Task: estimate the r2SCAN+rVV10 result for Ga2Te5 (digallium pentatelluride) (space group C2/c, #15).
Answer: atomic volume 32.2 Å³ per atom

Task: estimate the HSE06+BSE result for NaHS (sodium bisulfide) (space group P4/nmm, #129).
Answer: lowest direct exciton binding energy 0.996 eV, photon energy of the first optically allowed exciton resonance 3.335 eV, E_onset (α = 10 μm⁻¹) 3.192 eV, reflectivity at 589 nm 10.90 % and refractive index at 589 nm 1.985

Q: What does CHGNet 0.3.0 (machine-learned potential) give for TiVN2 (space group C2/m)?
A: The atomic volume is 9.3 Å³ per atom.

Q: What does PBEsol give for ZrVS2Se2 (space group P-6m2) (on the lattice of MoVS2Se2)?
A: The near-Fermi-level density of states (DOS, window half-width ≈ 0.2 eV) is 0.635 states/eV per atom, the DOS spin polarization near EF is -25.94 % and the max. atomic spin moment ms is 0.852 μ_B.